{"formula": "NaGd2TaO6", "sg": "P21/c", "xc": "r²SCAN", "mean Bader basin volume V_Bader of Na [Å3]": 7.4, "mean Bader basin volume V_Bader of Gd [Å3]": 14.7, "mean Bader basin volume V_Bader of Ta [Å3]": 8.8, "mean Bader basin volume V_Bader of O [Å3]": 14.0}
{"formula": "Ba2UF8", "sg": "I4/mmm", "xc": "r2SCAN+U", "mean Bader basin volume V_Bader of Ba [Å3]": 24.9, "mean Bader basin volume V_Bader of U [Å3]": 16.2, "mean Bader basin volume V_Bader of F [Å3]": 16.1}
{"formula": "delta-lanthanum metaborate", "xc": "r²SCAN", "mean Bader basin volume V_Bader of La [Å3]": 17.9, "mean Bader basin volume V_Bader of B [Å3]": 1.1, "mean Bader basin volume V_Bader of O [Å3]": 11.6}
{"formula": "MnCuAg2O4", "sg": "No. 10", "xc": "r2SCAN+U", "mean Bader basin volume V_Bader of Ag [Å3]": 17.6, "mean Bader basin volume V_Bader of Cu [Å3]": 8.6, "mean Bader basin volume V_Bader of Mn [Å3]": 6.9, "mean Bader basin volume V_Bader of O [Å3]": 11.0}
{"formula": "cesium monoantimonide", "sg": "No. 19", "xc": "r2SCAN+rVV10", "mean Bader basin volume V_Bader of Cs [Å3]": 42.3, "mean Bader basin volume V_Bader of Sb [Å3]": 49.5}
{"formula": "PtY6As2Te3", "sg": "No. 12", "xc": "r2SCAN+rVV10", "mean Bader basin volume V_Bader of Y [Å3]": 16.2, "mean Bader basin volume V_Bader of Pt [Å3]": 36.5, "mean Bader basin volume V_Bader of As [Å3]": 33.9, "mean Bader basin volume V_Bader of Te [Å3]": 40.2}
{"formula": "MgSr2Se3", "sg": "No. 62", "xc": "r2SCAN+rVV10", "mean Bader basin volume V_Bader of Sr [Å3]": 19.8, "mean Bader basin volume V_Bader of Mg [Å3]": 6.3, "mean Bader basin volume V_Bader of Se [Å3]": 39.5}
{"formula": "YMgSi2", "sg": "I41/amd", "xc": "r²SCAN", "mean Bader basin volume V_Bader of Y [Å3]": 16.7, "mean Bader basin volume V_Bader of Mg [Å3]": 7.5, "mean Bader basin volume V_Bader of Si [Å3]": 27.4}